Calculated properties

vdW-DF3-opt2 gives a neutral Zr vacancy in Sc3ZrO (space group Pm-3m) (40-atom cell) a near-Fermi-level density of states (DOS, window half-width ≈ 0.4 eV) of 1.202 states/eV per atom.